First-principles data

| Compound | Case | Theory | Remark | Isotropic ²⁷Al HFCC [MHz] | b(²⁷Al) = (A$_{∥}$ − A$_{iso}$)/2 [MHz] |
|---|---|---|---|---|---|
| aluminum nitride | Y$_{\mathrm{Al}}$-Zr$_{\mathrm{Al}}$, charge 0, spin 1/2, about Cs symmetry, nucleus: Al with 4 N at 1.86 to 1.90 Å, 3.21 Å from the atom with the most spin, mean of 2 alike | DD-PBE0 on HSE06 geometries | the isotropic part lacks core polarization | 15.6 | 1.20 |
| alpha-alumina | point defect Ni$_{\mathrm{Al}}$, charge -1, spin 1, about C3 symmetry, nucleus: Al with 6 O at 1.81 to 1.99 Å, 3.21 Å from the atom with the most spin, mean of 3 alike | r2SCAN on HSE06 geometries | the isotropic part lacks core polarization | -0.87 | 0.51 |